At the DFT (r2SCAN) level, hydrogen incorporated interstitially at the coincidence phase boundary between (110)-oriented RuAl and (0001)-oriented titanium (solute coverage 1 atom per 1.26 nm², 10:18 coincidence cell, 5.3° rotation, Ti strained -2.2% and -4.2%) (remark: not checked against measurements; an idealized interface, with no sites tried inside the Ti; the conductor would break within itself first) shows a free-surface segregation energy from an interstitial site in bulk RuAl (negative if bound) (solute on the Ti fracture surface) of -1.55 eV.